First-principles data

DFT-r2SCAN predicts that CuCoS2 (space group I-42d) has an incompressibility of 84 GPa.

DFT-r2SCAN gives NaGdGe28Se6S24 (space group P-1) a volume of 23.8 A^3/atom.

r2SCAN+rVV10 gives KPb5ScO12 (space group C2/m) a shear modulus μ of 29 GPa and a modulus of elasticity in tension of 77 GPa.

DFT-r2SCAN gives Ir2Si2O7 (space group C2/m) a heat of formation of -1.70 eV/atom.

DFT-r2SCAN predicts that cubic HfV2O7 (space group Pa-3) has an incompressibility of 79 GPa.

DFT-r2SCAN predicts that PbGd15O24 (space group P1) (remark: the magnetic order is undecided) has a saturation magnetic polarisation J_s of 0.39 T.

DFT-r2SCAN predicts that Ba8Zr3Ta4O24 (space group P-3m1) has a volume of 14.6 A^3/atom.

DFT-HSE06 gives Cd3Zn5O8 (space group Pmc21) a magnetization M of 0.00 μB/atom.

r2SCAN+rVV10 gives a (110)-oriented surface of MgCdSn2As4 (space group I-4) a surface energy σ of 0.73 J m⁻².

DFT-r2SCAN predicts that CuAl3O6 (space group Pna21) has an incompressibility of 210 GPa.

DFT-r2SCAN gives Y2Hf4Ga3N3 (space group Cmcm) a shear modulus μ of 86 GPa and a modulus of elasticity in tension of 214 GPa.

DFT-r2SCAN predicts that interstitial O in Ta4Pd (space group Fmmm) has an E_bind (single O interstitial) of 4.16 eV, a lattice volume expansion due to a single oxygen interstitial of 4.7 Å^3 and a change in total cell magnetisation on addition of one oxygen atom of 0.00 μB.

DFT-r2SCAN predicts that TlCuMgCdS4 (space group I-4) has an ε_elec from r2SCAN of 8.87.

DFT-HSE06 predicts that Y2Te5O13 (space group P-1) has a calculated direct band gap of 4.29 eV.

DFT-r2SCAN gives Na5WSbSe2S6 (space group I-4) a volume of 26.1 A^3/atom.

DFT-r2SCAN gives the (100) surface of LaNiGa7 (space group Cmcm) (no spin) a surface energy σ of 0.79 J m⁻².